We ran ωB97M-V/SMD//B3LYP-D4 on water attack on cluster-modeled SiO2 (SiF3-OSiF3) with Si-O bond rupture in aqueous solution (neat H₂O, associative path, 3 added explicit H₂O) (remark: this method missed its lab check; the change with temperature is unreliable) and found that its Gibbs energy barrier at 80 °C (largest rise from the reactants or any minimum reached first, even off the path) is 32.1 kJ/mol, its log10 of the Eyring rate per bond in s⁻¹ (80 °C, in pure water) is 8.1, its Gibbs energy barrier at 160 °C (largest rise from the reactants or any minimum reached first, even off the path) is 40.6 kJ/mol and its log10 of the Eyring rate per bond in s⁻¹ (160 °C, in pure water) is 8.1.

We ran r2SCAN+rVV10 on wurtzite AlN ((0001) film at 0% biaxial strain) and found that its volume per cation site is 20.74 Å³, its c/a ratio is 1.602, its mean internal parameter u is 0.3817 and its mean in-plane stress (positive if tensile) is -0.1 GPa.

We ran HSE06 on Ir on Ga's site in InGaZnO4 (P2/m) (Ga and Zn ordered in rows, charge +3, spin 1/2, about Cs symmetry, nucleus: In with 6 O at 2.15 to 2.33 Å, 3.73 Å from the atom with the most spin) (remark: the isotropic part lacks core polarization) and found that its principal ¹¹⁵In hyperfine value (smallest in size) is -7.79 MHz, its principal ¹¹⁵In hyperfine value (middle in size) is -7.93 MHz and its principal ¹¹⁵In hyperfine value (largest in size) is -8.33 MHz.

When the transition structure for forming TiBr3 and CH3Br from TiBr4 and CH3 by gas-phase abstraction (on the doublet potential energy surface) is calculated with ωB97X-D3(BJ), the Ti-Br distance (breaking bond) is 2.31 Å, the Ti-Br Mayer bond order (breaking bond) is 1.14, the C-Br distance (forming bond) is 2.53 Å and the C-Br Mayer bond order (forming bond) is 0.31.